First-principles data

Calculations on the exchange equilibrium [Hf(OH)6]^2- + C6H6O <=> [Hf(C6H5O)(OH)5]^2- + H2O in aqueous medium (ligand, in any protonation state: phenolate) with ωB97M-V/SMD//B3LYP-D4 with 12 explicit outer waters (remark: not checked against measurements, and ωB97M-V/SMD's mean absolute error on binding constants is 2.5 log units; a structure keeps a stray imaginary mode) yield a log10 of the equilibrium constant at 25 °C of 5.3 and a standard Gibbs energy of reaction at 25 °C of -30.4 kJ/mol.
Calculations on the complexation of aqueous Zr(OH)4(H2O)2 by C5H9NO4 to form Zr(C5H8NO4)(OH)3(H2O) plus 2 H2O (ligand, in any protonation state: L-glutamate) with r²SCAN-D4/SMD//B3LYP-D4 with no outer waters (remark: not checked against measurements, and ωB97M-V/SMD's mean absolute error on binding constants is 9.3 log units) yield a log10 of the equilibrium constant at 25 °C of 8.9.